Simulation summary

beta-Ga2O3, (Fe_Ga + Ca_Ga) complex, charge +1, spin 3/2, on the Ga site with 6 O at a mean 2.00 Å and the Ga site with 6 O at a mean 2.00 Å, about C1 symmetry, nucleus: O with 1 Fe at 1.91 Å, 2 Ga at 1.91 to 2.08 Å and 1 Ca at 2.35 Å, 1.91 Å from the atom with the most spin / PBEsol on HSE06 geometries (remark: the ground state is unsure) / isotropic hyperfine parameter a for ¹⁷O -2.37 MHz / anisotropic part b of the ¹⁷O hyperfine interaction (A∥ = a_iso + 2b) 3.53 MHz / ¹⁷O nuclear quadrupole coupling e²Qq/h -5.16 MHz / Voronoi spin population of the atom 0.074 electrons
monoclinic ZrO2 in P2_1/c, (V_O + Ca_Zr) complex, charge -1, spin 1/2, on the O site with 3 Zr at a mean 2.09 Å, about C1 symmetry, nucleus: O with 2 Zr at 1.99 to 2.03 Å and 1 Ca at 2.29 Å, 3.68 Å from the atom with the most spin / HSE06 / isotropic hyperfine parameter a for ¹⁷O -6.49 MHz / anisotropic part b of the ¹⁷O hyperfine interaction (A∥ = a_iso + 2b) -1.55 MHz / ¹⁷O nuclear quadrupole coupling e²Qq/h 1.41 MHz / ηQ 0.12 / Voronoi spin population of the atom 0.022 electrons / s-orbital spin population in the atom's PAW sphere 0.001 electrons